PtMnMgCuSe<sub>4</sub> (P3m1) by PET-OMat, harmonic, on a structure that the potential relaxed and DFT didn't -> lowest zone-center optical phonon frequency (MLIP, imaginary shown as negative) 5 cm-1, MLIP highest zone-center phonon frequency without the non-analytical correction 326 cm-1, lowest vibrational wavenumber among modes that double the unit cell (machine-learned force field, negative when imaginary) -52 cm-1, MLIP minimum phonon frequency ω<sub>min</sub> (negative if imaginary, otherwise 0) -52 cm-1, upper limit of the phonon spectrum predicted by an ML potential 326 cm-1
TaScFeO<sub>5</sub> (P2<sub>1</sub>/c) by PET-OMat, harmonic, on a structure that the potential relaxed and DFT didn't -> lowest zone-center optical phonon frequency (MLIP, imaginary shown as negative) 71 cm-1, MLIP highest zone-center phonon frequency without the non-analytical correction 801 cm-1, lowest vibrational wavenumber among modes that double the unit cell (machine-learned force field, negative when imaginary) 45 cm-1, MLIP minimum phonon frequency ω<sub>min</sub> (negative if imaginary, otherwise 0) 0 cm-1, upper limit of the phonon spectrum predicted by an ML potential 835 cm-1, average phonon frequency from a machine-learning interatomic potential 338 cm-1
SnMg<sub>2</sub>PBr<sub>3</sub> (P-3m1) by PET-MAD, harmonic, on a structure that the potential relaxed and DFT didn't -> lowest zone-center optical phonon frequency (MLIP, imaginary shown as negative) 9 cm-1, MLIP highest zone-center phonon frequency without the non-analytical correction 341 cm-1, lowest vibrational wavenumber among modes that double the unit cell (machine-learned force field, negative when imaginary) 5 cm-1, MLIP minimum phonon frequency ω<sub>min</sub> (negative if imaginary, otherwise 0) 0 cm-1, upper limit of the phonon spectrum predicted by an ML potential 341 cm-1, average phonon frequency from a machine-learning interatomic potential 151 cm-1
Bi2ZrO5 (P21/c) by PET-MAD, harmonic, on a structure that the potential relaxed and DFT didn't -> lowest zone-center optical phonon frequency (MLIP, imaginary shown as negative) -17 cm-1, MLIP highest zone-center phonon frequency without the non-analytical correction 762 cm-1, lowest vibrational wavenumber among modes that double the unit cell (machine-learned force field, negative when imaginary) -27 cm-1, MLIP minimum phonon frequency ω<sub>min</sub> (negative if imaginary, otherwise 0) -27 cm-1, upper limit of the phonon spectrum predicted by an ML potential 785 cm-1
Ga<sub>5</sub>CaSi<sub>3</sub> (P2<sub>1</sub>/m) by PET-MAD, harmonic, on a structure that the potential relaxed and DFT didn't -> lowest zone-center optical phonon frequency (MLIP, imaginary shown as negative) 20 cm-1, MLIP highest zone-center phonon frequency without the non-analytical correction 526 cm-1, lowest vibrational wavenumber among modes that double the unit cell (machine-learned force field, negative when imaginary) 11 cm-1, MLIP minimum phonon frequency ω<sub>min</sub> (negative if imaginary, otherwise 0) 0 cm-1, upper limit of the phonon spectrum predicted by an ML potential 526 cm-1, average phonon frequency from a machine-learning interatomic potential 200 cm-1
PtBa<sub>2</sub>SiO<sub>6</sub> (Ima2) by PET-MAD, harmonic, on a structure that the potential relaxed and DFT didn't -> lowest zone-center optical phonon frequency (MLIP, imaginary shown as negative) 68 cm-1, MLIP highest zone-center phonon frequency without the non-analytical correction 954 cm-1, lowest vibrational wavenumber among modes that double the unit cell (machine-learned force field, negative when imaginary) 28 cm-1, MLIP minimum phonon frequency ω<sub>min</sub> (negative if imaginary, otherwise 0) 0 cm-1, upper limit of the phonon spectrum predicted by an ML potential 987 cm-1, average phonon frequency from a machine-learning interatomic potential 365 cm-1
Pd2InSi (P21/m) by PET-MAD, harmonic, on a structure that the potential relaxed and DFT didn't -> lowest zone-center optical phonon frequency (MLIP, imaginary shown as negative) 57 cm-1, MLIP highest zone-center phonon frequency without the non-analytical correction 344 cm-1, lowest vibrational wavenumber among modes that double the unit cell (machine-learned force field, negative when imaginary) -43 cm-1, MLIP minimum phonon frequency ω<sub>min</sub> (negative if imaginary, otherwise 0) -43 cm-1, upper limit of the phonon spectrum predicted by an ML potential 349 cm-1
MgAgLaSe<sub>3</sub> (Pnma) by PET-MAD, harmonic, on a structure that the potential relaxed and DFT didn't -> lowest zone-center optical phonon frequency (MLIP, imaginary shown as negative) 28 cm-1, MLIP highest zone-center phonon frequency without the non-analytical correction 248 cm-1, lowest vibrational wavenumber among modes that double the unit cell (machine-learned force field, negative when imaginary) 16 cm-1, MLIP minimum phonon frequency ω<sub>min</sub> (negative if imaginary, otherwise 0) 0 cm-1, upper limit of the phonon spectrum predicted by an ML potential 256 cm-1, average phonon frequency from a machine-learning interatomic potential 126 cm-1
RaSnWO6 (Pnma) by PET-MAD, harmonic, on a structure that the potential relaxed and DFT didn't -> lowest zone-center optical phonon frequency (MLIP, imaginary shown as negative) 48 cm-1, MLIP highest zone-center phonon frequency without the non-analytical correction 922 cm-1, lowest vibrational wavenumber among modes that double the unit cell (machine-learned force field, negative when imaginary) 32 cm-1, MLIP minimum phonon frequency ω<sub>min</sub> (negative if imaginary, otherwise 0) 0 cm-1, upper limit of the phonon spectrum predicted by an ML potential 927 cm-1, average phonon frequency from a machine-learning interatomic potential 335 cm-1
Au<sub>3</sub>LaC<sub>3</sub> (P3m1) by PET-MAD, harmonic, on a structure that the potential relaxed and DFT didn't -> lowest zone-center optical phonon frequency (MLIP, imaginary shown as negative) -9 cm-1, MLIP highest zone-center phonon frequency without the non-analytical correction 1605 cm-1, lowest vibrational wavenumber among modes that double the unit cell (machine-learned force field, negative when imaginary) -26 cm-1, MLIP minimum phonon frequency ω<sub>min</sub> (negative if imaginary, otherwise 0) -26 cm-1, upper limit of the phonon spectrum predicted by an ML potential 1648 cm-1
MgCa<sub>2</sub>O<sub>3</sub> (Pmn2<sub>1</sub>) by PET-MAD, harmonic, on a structure that the potential relaxed and DFT didn't -> lowest zone-center optical phonon frequency (MLIP, imaginary shown as negative) 24 cm-1, MLIP highest zone-center phonon frequency without the non-analytical correction 708 cm-1, lowest vibrational wavenumber among modes that double the unit cell (machine-learned force field, negative when imaginary) 11 cm-1, MLIP minimum phonon frequency ω<sub>min</sub> (negative if imaginary, otherwise 0) 0 cm-1, upper limit of the phonon spectrum predicted by an ML potential 708 cm-1, average phonon frequency from a machine-learning interatomic potential 323 cm-1
GaTlSe<sub>2</sub> (I-4m2) by a learned potential, harmonic, on a structure that the potential relaxed and DFT didn't -> lowest zone-center optical phonon frequency (MLIP, imaginary shown as negative) 45 cm-1, MLIP highest zone-center phonon frequency without the non-analytical correction 269 cm-1, lowest vibrational wavenumber among modes that double the unit cell (machine-learned force field, negative when imaginary) 27 cm-1, MLIP minimum phonon frequency ω<sub>min</sub> (negative if imaginary, otherwise 0) 0 cm-1, upper limit of the phonon spectrum predicted by an ML potential 299 cm-1, average phonon frequency from a machine-learning interatomic potential 122 cm-1
Ga<sub>2</sub>Mg<sub>2</sub>O<sub>3</sub> (P2/m) by PET-MAD, harmonic, on a structure that the potential relaxed and DFT didn't -> lowest zone-center optical phonon frequency (MLIP, imaginary shown as negative) 28 cm-1, MLIP highest zone-center phonon frequency without the non-analytical correction 759 cm-1, lowest vibrational wavenumber among modes that double the unit cell (machine-learned force field, negative when imaginary) -12 cm-1, MLIP minimum phonon frequency ω<sub>min</sub> (negative if imaginary, otherwise 0) -17 cm-1, upper limit of the phonon spectrum predicted by an ML potential 772 cm-1
BiNi<sub>2</sub>Fe (Pmna) by PET-OMat, harmonic, on a structure that the potential relaxed and DFT didn't -> lowest zone-center optical phonon frequency (MLIP, imaginary shown as negative) -2 cm-1, MLIP highest zone-center phonon frequency without the non-analytical correction 307 cm-1, lowest vibrational wavenumber among modes that double the unit cell (machine-learned force field, negative when imaginary) -2 cm-1, upper limit of the phonon spectrum predicted by an ML potential 307 cm-1
Y4FeAs4O (I4mm) by PET-OMat, harmonic, on a structure that the potential relaxed and DFT didn't -> lowest zone-center optical phonon frequency (MLIP, imaginary shown as negative) 5 cm-1, MLIP highest zone-center phonon frequency without the non-analytical correction 504 cm-1, lowest vibrational wavenumber among modes that double the unit cell (machine-learned force field, negative when imaginary) 2 cm-1, MLIP minimum phonon frequency ω<sub>min</sub> (negative if imaginary, otherwise 0) 0 cm-1, upper limit of the phonon spectrum predicted by an ML potential 628 cm-1, average phonon frequency from a machine-learning interatomic potential 171 cm-1
Zn<sub>2</sub>Na<sub>3</sub>P<sub>3</sub> (Imma) by PET-MAD, harmonic, on a structure that the potential relaxed and DFT didn't -> lowest zone-center optical phonon frequency (MLIP, imaginary shown as negative) 77 cm-1, MLIP highest zone-center phonon frequency without the non-analytical correction 432 cm-1, lowest vibrational wavenumber among modes that double the unit cell (machine-learned force field, negative when imaginary) 31 cm-1, MLIP minimum phonon frequency ω<sub>min</sub> (negative if imaginary, otherwise 0) 0 cm-1, upper limit of the phonon spectrum predicted by an ML potential 435 cm-1, average phonon frequency from a machine-learning interatomic potential 184 cm-1